At the BEEF-vdW level, indium-site iridium (site 2 of 2) in In3Te4 in R-3m (1 of 12 replaced) shows a density of states within about 0.4 eV of the Fermi level of 0.275 states/eV per atom.

At the DFT (LDA) level, NiC2N2Se2 in C2/m shows an energy of formation of 0.36 eV per atom.

According to MS-B86bl, Mg substituting for Cr (4-fold site) in Cr23C6 in Fm-3m (1 in 23) (remark: doubtful: it includes the strain energy of another functional's geometry) has a substitution energy of 1.48 eV.

According to hybrid DFT (HSE06), MgCd2HgTe4(11-20) surface in R3m (thickness t = 11.5 Å) has an electron affinity of 3.83 eV.

At the PBEsol+D3 level, a neutral lattice vacancy in bismuth in P63/mmc (32-atom host supercell, chemical potentials taken from the elemental phases) (remark: doubtful: it includes the strain energy of another functional's geometry) shows a defect formation energy of 1.80 eV. Experiment gives Bi (rhombohedral, R-3m) a vacancy formation energy of 0.35 eV.

According to r²SCAN+D3(BJ), the neutral gallium vacancy (next to 1 In and 3 Te) in InGa2TeSe2 in P3m1 (48-atom host supercell, chemical potentials taken from the elemental phases) has a defect formation energy of 2.28 eV.

According to BLYP, the neutral lithium interstitial in Ba3InSe4Cl in I4/mcm (36-atom host supercell, chemical potentials taken from the elemental phases) (remark: doubtful: it includes the strain energy of another functional's geometry) has a defect formation energy of 0.58 eV.

According to vdW-DF-C09, PtTaNbTe6 in Cm has an energy of formation of -0.28 eV per atom.

According to WC, the (110) surface of TiNi3Zn2 in P4/mmm (7.7 Å film) has a density of states within about 0.2 eV of the Fermi level of 0.679 states/eV per atom.

At the r²SCAN+rVV10 level, a sheet of Ni5SnSe2 in I4/mmm (2 layers) (remark: doubtful) shows a mean spacing of the layers of 9.075 Å.

At the DFT (LDA) level, Ni4SnGeS8 in F-43m shows a density of states within about 0.4 eV of the Fermi level of 0.651 states/eV per atom, a shear modulus (Hill average) of 15.34 GPa, a Young's modulus (Hill average) of 43.89 GPa, an energy of mixing from Ni2GeS4 and Ni2SnS4 in the Fd-3m structure of 6.509 meV/atom and a Poisson's ratio (Hill average) of 0.430.

According to GLLB-SC, Cd6MgZnS6Se2 in Fmm2 has a hole mass (harmonic mean over directions) of 0.436 m_e.

According to PET-MAD-S 1.6 (machine-learned potential), LaRu in P63/mmc (remark: without LO-TO splitting) has a top optical phonon of 285 cm⁻¹.

According to hybrid DFT (HSE06), the (11-20) surface of RbGeO6I in P312 (10.1 Å film) has an electron affinity of 4.50 eV.

According to r²SCAN+D4+SOC, MgLaCuZn(110) surface in F-43m (thickness t = 7.3 Å) has a surface energy of 1.06 J/m².

At the DFT-PBEsol level, V4Ru4Ir5(100) surface in I4/m (thickness t = 14.5 Å) shows a surface energy of 3.50 J/m².